Calculations on K4ZnAsP in R3m with DFT (r2SCAN) yield an electron band mass of 0.28 mₑ.

With AM05, we obtain for Ga4AlP2As3 in R3m an electron band mass of 0.09 mₑ.

With mBJ, we obtain for SnSi5Ge5C in Cm (remark: doubtful) an electron band mass of 0.31 mₑ.

With DFT (PBE), we obtain for ilmenite-type ZnSnO3 an electron band mass of 0.20 mₑ.

With rev-vdW-DF2, we obtain for a sheet of 3R-MoS2 in R3m (2 layers) (remark: doubtful) an electron band mass of 0.48 mₑ.

Calculations on an ultrathin sheet of Bi2Sb2SeTe5 in Pm (1L) with DFT (LDA) yield an electron band mass of 0.10 mₑ.

With DFT (r2SCAN), we obtain for InGaAl2O6 in R3 an electron band mass of 0.32 mₑ.

With GLLB-SC, we obtain for a sheet of BN in P-6m2 (4 layers) an electron band mass of 0.55 mₑ.